According to RPBE, Mo diffusion along the coincidence interface of Ru(0001) with O-terminated α-quartz SiO2(0001) (matched at 13:4 surface cells, rotated by 13.9°, SiO2 strained by -0.9% and -0.9%) (remark: the same calculation in r2SCAN missed its lab check; an idealized interface; metastable, as the host can rebuild around the defect; a lower path may exist) has an activation energy in the easiest direction minus the bulk's of -1.88 eV and an activation energy in the easiest direction minus the bulk's, plus the segregation energy of -2.89 eV.
At the PBEsol level, Nb diffusion along the Σ17 (530)[001] symmetric tilt grain boundary in bcc Mo (remark: the same calculation in r2SCAN missed its lab check; may depend on the cell's width) shows an activation energy in the easiest direction minus the bulk's of -1.18 eV and an activation energy in the easiest direction minus the bulk's, plus the segregation energy of -1.35 eV.